{"formula": "Hf2Ni2GaBi", "sg": "I-42d", "xc": "HSE", "formation energy [eV per atom]": -0.60}
{"formula": "SrBiO3", "case": "(11-20) thin film, ~12 Å thick, indexed on the ordered crystal's axes", "xc": "r²SCAN", "electron affinity [eV]": 3.83}